Calculated properties

When an ordered monolayer of the phosphonic acid C11H25O3P (R-PO(OH)2 → RPO3H* + H*, R = undecyl, H* on a surface anion) on pristine (0001) face of the α polymorph of Al2O3 (2.56 molecules per nm², 1 per cell) is calculated with r2SCAN+rVV10 on rev-vdW-DF2 geometries (remark: this kind of calculation missed its lab check; such changes were mostly too negative; protons moved, so the layer isn't quite the equation's product; includes a rearrangement of the surface), the work function change upon coating (vacuum level shift, no band bending) is -0.28 eV. When substitutional Ca on the Si site in β-N4Si3 [P63/m] (charge -2, no free-carrier scattering, 1e20 defects/cm³) is calculated with r2SCAN + T-matrix and Boltzmann transport (remark: this method missed its lab check on dopants that give free carriers; the defect's scattering is probably a little low; this method makes the pure crystal's conductivity far too high), the mean phonon scattering rate at 2 THz due solely to defect-induced IFC changes is 9.1 ns⁻¹, the mean phonon scattering rate at 3 THz due solely to defect-induced IFC changes is 200 ns⁻¹, the mean phonon scattering rate at 4 THz due solely to defect-induced IFC changes is 200 ns⁻¹, the mean phonon scattering rate at 6 THz due solely to defect-induced IFC changes is 280 ns⁻¹, the mean phonon scattering rate at 8 THz due solely to defect-induced IFC changes is 210 ns⁻¹ and the mean phonon scattering rate at 12 THz due solely to defect-induced IFC changes is 160 ns⁻¹.